Q: What does DD-r2SCANH with spin-orbit coupling give for SrTe3O8 in P42/m?
A: The calculated band gap is 4.5 eV.

Q: What does HSE06+D3 give for orthorhombic CuAsTeSe in Pnma, no. 62?
A: The calculated band gap is 1.0 eV.

Q: What does r2SCAN+rVV10 give for zinc blende aluminum antimonide?
A: The phonon thermal conductivity κph in the direction where it is highest, from the Boltzmann equation with r2SCAN at 300 K is 56.39 W/mK.

Q: What does r²SCAN give for monoclinic MgZn₄InAlO₈ in Pm, no. 6 (temperature: 300, carriers: electrons, doping: 19)?
A: The longitudinal elastic constant supplied to AMSET is 233 GPa.